compound & space group & functional & result \\
\hline
monoclinic Al1 Mo6 V2 & C2/m, monoclinic & r2SCAN meta-GGA & imaginary part of the dielectric constant due to interband transitions at 3 eV 26; imaginary part of the dielectric constant due to interband transitions at 5 eV 14 \\
LaCu2AlGe & P4/nmm & r2SCAN meta-GGA & imaginary part of the dielectric constant due to interband transitions at 0.5 eV 65; imaginary part of the dielectric constant due to interband transitions at 0.75 eV 34; imaginary part of the dielectric constant due to interband transitions at 1 eV 22; imaginary part of the dielectric constant due to interband transitions at 1.25 eV 16; imaginary part of the dielectric constant due to interband transitions at 1.5 eV 11; imaginary part of the dielectric constant due to interband transitions at 2 eV 15 \\
RuB & I41md & r2SCAN meta-GGA & imaginary part of the dielectric constant due to interband transitions at 0.5 eV 26; imaginary part of the dielectric constant due to interband transitions at 0.75 eV 8.3; imaginary part of the dielectric constant due to interband transitions at 1 eV 5.2; imaginary part of the dielectric constant due to interband transitions at 1.25 eV 6.0; imaginary part of the dielectric constant due to interband transitions at 1.5 eV 21; imaginary part of the dielectric constant due to interband transitions at 2 eV 19 \\
TaVRuGa & F-43m & r2SCAN meta-GGA & imaginary part of the dielectric constant due to interband transitions at 0.5 eV 0.02; imaginary part of the dielectric constant due to interband transitions at 0.75 eV 0.01; imaginary part of the dielectric constant due to interband transitions at 1 eV 0.10; imaginary part of the dielectric constant due to interband transitions at 1.25 eV 1.4; imaginary part of the dielectric constant due to interband transitions at 1.5 eV 8.6; imaginary part of the dielectric constant due to interband transitions at 2 eV 27 \\
orthorhombic Au6 Ba5 & Cmmm, orthorhombic & r2SCAN meta-GGA & imaginary part of the dielectric constant due to interband transitions at 0.5 eV 31; imaginary part of the dielectric constant due to interband transitions at 0.75 eV 18; imaginary part of the dielectric constant due to interband transitions at 1 eV 16; imaginary part of the dielectric constant due to interband transitions at 1.25 eV 15; imaginary part of the dielectric constant due to interband transitions at 1.5 eV 18; imaginary part of the dielectric constant due to interband transitions at 2 eV 8.0 \\
monoclinic As6 Sc1 Y5 & C2/m, monoclinic & r2SCAN meta-GGA & imaginary part of the dielectric constant due to interband transitions at 0.5 eV 1.2; imaginary part of the dielectric constant due to interband transitions at 0.75 eV 0.20; imaginary part of the dielectric constant due to interband transitions at 1 eV 4.4; imaginary part of the dielectric constant due to interband transitions at 1.25 eV 11; imaginary part of the dielectric constant due to interband transitions at 1.5 eV 14; imaginary part of the dielectric constant due to interband transitions at 2 eV 11 \\
MgZn2-type DyTc$_2$ & - & r2SCAN meta-GGA & imaginary part of the dielectric constant due to interband transitions at 3 eV 18; imaginary part of the dielectric constant due to interband transitions at 5 eV 7.9 \\
monoclinic Ag1 Pd3 Zn1 & C2/m, monoclinic & r2SCAN meta-GGA & imaginary part of the dielectric constant due to interband transitions at 3 eV 9.8; imaginary part of the dielectric constant due to interband transitions at 5 eV 5.0 \\
hexagonal Au1 Ba2 P2 Pd1 & P$\bar{6}$m2, hexagonal & r2SCAN+rVV10 & imaginary part of the dielectric constant due to interband transitions at 3 eV 6.7; imaginary part of the dielectric constant due to interband transitions at 5 eV 7.1 \\
orthorhombic Au3 Ca2 Y1 & Cmmm, orthorhombic & r2SCAN meta-GGA & imaginary part of the dielectric constant due to interband transitions at 0.5 eV 75; imaginary part of the dielectric constant due to interband transitions at 0.75 eV 36; imaginary part of the dielectric constant due to interband transitions at 1 eV 15; imaginary part of the dielectric constant due to interband transitions at 1.25 eV 8.1; imaginary part of the dielectric constant due to interband transitions at 1.5 eV 5.9; imaginary part of the dielectric constant due to interband transitions at 2 eV 3.6 \\
Zr2Ru5InB2 & P4/mbm & r2SCAN meta-GGA & imaginary part of the dielectric constant due to interband transitions at 0.5 eV 51; imaginary part of the dielectric constant due to interband transitions at 0.75 eV 27; imaginary part of the dielectric constant due to interband transitions at 1 eV 24; imaginary part of the dielectric constant due to interband transitions at 1.25 eV 25; imaginary part of the dielectric constant due to interband transitions at 1.5 eV 18; imaginary part of the dielectric constant due to interband transitions at 2 eV 20 \\
cubic Cu1 Ga1 Sc2 & Fm$\bar{3}$m, cubic & r2SCAN meta-GGA & imaginary part of the dielectric constant due to interband transitions at 3 eV 11; imaginary part of the dielectric constant due to interband transitions at 5 eV 10 \\
hexagonal Bi4 Ga1 In6 & P$\bar{6}$m2, hexagonal & r2SCAN+rVV10 & imaginary part of the dielectric constant due to interband transitions at 0.5 eV 168; imaginary part of the dielectric constant due to interband transitions at 0.75 eV 156; imaginary part of the dielectric constant due to interband transitions at 1 eV 98; imaginary part of the dielectric constant due to interband transitions at 1.25 eV 65; imaginary part of the dielectric constant due to interband transitions at 1.5 eV 42; imaginary part of the dielectric constant due to interband transitions at 2 eV 23 \\
tetragonal C1 Mn1 Pd1 Y2 & P4/mmm, tetragonal & r2SCAN meta-GGA & imaginary part of the dielectric constant due to interband transitions at 0.5 eV 36; imaginary part of the dielectric constant due to interband transitions at 0.75 eV 29; imaginary part of the dielectric constant due to interband transitions at 1 eV 22; imaginary part of the dielectric constant due to interband transitions at 1.25 eV 26; imaginary part of the dielectric constant due to interband transitions at 1.5 eV 17; imaginary part of the dielectric constant due to interband transitions at 2 eV 11 \\
NiAuIn2 & Imm2 & r2SCAN meta-GGA & imaginary part of the dielectric constant due to interband transitions at 0.5 eV 47; imaginary part of the dielectric constant due to interband transitions at 0.75 eV 22; imaginary part of the dielectric constant due to interband transitions at 1 eV 19; imaginary part of the dielectric constant due to interband transitions at 1.25 eV 28; imaginary part of the dielectric constant due to interband transitions at 1.5 eV 24; imaginary part of the dielectric constant due to interband transitions at 2 eV 16 \\
monoclinic La1 Mg3 Ni2 & C2/m, monoclinic & r2SCAN meta-GGA & imaginary part of the dielectric constant due to interband transitions at 3 eV 10; imaginary part of the dielectric constant due to interband transitions at 5 eV 3.7 \\
monoclinic H2 Se2 Ti1 & C2/m, monoclinic & r2SCAN+rVV10 & imaginary part of the dielectric constant due to interband transitions at 3 eV 3.3; imaginary part of the dielectric constant due to interband transitions at 5 eV 6.2 \\
La2Ni3RuGe4 & P-4m2 & r2SCAN meta-GGA & imaginary part of the dielectric constant due to interband transitions at 0.5 eV 56; imaginary part of the dielectric constant due to interband transitions at 0.75 eV 47; imaginary part of the dielectric constant due to interband transitions at 1 eV 35; imaginary part of the dielectric constant due to interband transitions at 1.25 eV 25; imaginary part of the dielectric constant due to interband transitions at 1.5 eV 22; imaginary part of the dielectric constant due to interband transitions at 2 eV 19 \\
tetragonal Pd15 Sn4 Ti1 & P4/mmm, tetragonal & r2SCAN meta-GGA & imaginary part of the dielectric constant due to interband transitions at 0.5 eV 52; imaginary part of the dielectric constant due to interband transitions at 0.75 eV 48; imaginary part of the dielectric constant due to interband transitions at 1 eV 46; imaginary part of the dielectric constant due to interband transitions at 1.25 eV 51; imaginary part of the dielectric constant due to interband transitions at 1.5 eV 48; imaginary part of the dielectric constant due to interband transitions at 2 eV 36 \\
trigonal C2 Ta3 & P$\bar{3}$m1, trigonal & r2SCAN meta-GGA & imaginary part of the dielectric constant due to interband transitions at 0.5 eV 32; imaginary part of the dielectric constant due to interband transitions at 0.75 eV 45; imaginary part of the dielectric constant due to interband transitions at 1 eV 37; imaginary part of the dielectric constant due to interband transitions at 1.25 eV 26; imaginary part of the dielectric constant due to interband transitions at 1.5 eV 26; imaginary part of the dielectric constant due to interband transitions at 2 eV 20 \\
orthorhombic Mg5 Sn3 Sr1 & Cmcm, orthorhombic & r2SCAN meta-GGA & imaginary part of the dielectric constant due to interband transitions at 3 eV 24; imaginary part of the dielectric constant due to interband transitions at 5 eV 3.6 \\
orthorhombic Nb1 Sn2 Ti3 & Cmmm, orthorhombic & r2SCAN meta-GGA & imaginary part of the dielectric constant due to interband transitions at 0.5 eV 50; imaginary part of the dielectric constant due to interband transitions at 0.75 eV 40; imaginary part of the dielectric constant due to interband transitions at 1 eV 36; imaginary part of the dielectric constant due to interband transitions at 1.25 eV 30; imaginary part of the dielectric constant due to interband transitions at 1.5 eV 29; imaginary part of the dielectric constant due to interband transitions at 2 eV 22 \\
SrIr4Sn6 & I-42m & r2SCAN meta-GGA & imaginary part of the dielectric constant due to interband transitions at 0.5 eV 16; imaginary part of the dielectric constant due to interband transitions at 0.75 eV 6.6; imaginary part of the dielectric constant due to interband transitions at 1 eV 8.7; imaginary part of the dielectric constant due to interband transitions at 1.25 eV 9.3; imaginary part of the dielectric constant due to interband transitions at 1.5 eV 7.5; imaginary part of the dielectric constant due to interband transitions at 2 eV 10 \\
orthorhombic Cu1 Hf3 Rh4 & Pmmm, orthorhombic & r2SCAN meta-GGA & imaginary part of the dielectric constant due to interband transitions at 3 eV 18; imaginary part of the dielectric constant due to interband transitions at 5 eV 13 \\
orthorhombic Ba1 Mg6 Sr6 & Immm, orthorhombic & r2SCAN meta-GGA & imaginary part of the dielectric constant due to interband transitions at 0.5 eV 89; imaginary part of the dielectric constant due to interband transitions at 0.75 eV 39; imaginary part of the dielectric constant due to interband transitions at 1 eV 23; imaginary part of the dielectric constant due to interband transitions at 1.25 eV 12; imaginary part of the dielectric constant due to interband transitions at 1.5 eV 7.8; imaginary part of the dielectric constant due to interband transitions at 2 eV 6.0 \\
tetragonal La2 Nb2 O5 Se2 & I4/mmm, tetragonal & r2SCAN meta-GGA & imaginary part of the dielectric constant due to interband transitions at 3 eV 0.91; imaginary part of the dielectric constant due to interband transitions at 5 eV 5.9 \\
tetragonal In1 Nb2 Ta1 & P4/mmm, tetragonal & r2SCAN meta-GGA & imaginary part of the dielectric constant due to interband transitions at 0.5 eV 41; imaginary part of the dielectric constant due to interband transitions at 0.75 eV 34; imaginary part of the dielectric constant due to interband transitions at 1 eV 34; imaginary part of the dielectric constant due to interband transitions at 1.25 eV 38; imaginary part of the dielectric constant due to interband transitions at 1.5 eV 36; imaginary part of the dielectric constant due to interband transitions at 2 eV 25 \\
monoclinic Ca4 Ge1 In1 & C2/c, monoclinic & r2SCAN meta-GGA & imaginary part of the dielectric constant due to interband transitions at 0.5 eV 19; imaginary part of the dielectric constant due to interband transitions at 0.75 eV 39; imaginary part of the dielectric constant due to interband transitions at 1 eV 31; imaginary part of the dielectric constant due to interband transitions at 1.25 eV 26; imaginary part of the dielectric constant due to interband transitions at 1.5 eV 22; imaginary part of the dielectric constant due to interband transitions at 2 eV 13 \\
tetragonal Ca2 Cu1 Pt4 Sb3 & P$\bar{4}$m2, tetragonal & r2SCAN meta-GGA & imaginary part of the dielectric constant due to interband transitions at 3 eV 10; imaginary part of the dielectric constant due to interband transitions at 5 eV 6.4 \\
tetragonal C2 Ca1 Co2 & I4/mmm, tetragonal & r2SCAN meta-GGA & imaginary part of the dielectric constant due to interband transitions at 3 eV 9.2; imaginary part of the dielectric constant due to interband transitions at 5 eV 7.8 \\
monoclinic Pd1 Pt2 Sn4 & C2/m, monoclinic & r2SCAN meta-GGA & imaginary part of the dielectric constant due to interband transitions at 0.5 eV 70; imaginary part of the dielectric constant due to interband transitions at 0.75 eV 55; imaginary part of the dielectric constant due to interband transitions at 1 eV 36; imaginary part of the dielectric constant due to interband transitions at 1.25 eV 29; imaginary part of the dielectric constant due to interband transitions at 1.5 eV 25; imaginary part of the dielectric constant due to interband transitions at 2 eV 21 \\
hexagonal Hf6 In2 Ir1 & P$\bar{6}$2m, hexagonal & r2SCAN meta-GGA & imaginary part of the dielectric constant due to interband transitions at 3 eV 12; imaginary part of the dielectric constant due to interband transitions at 5 eV 10 \\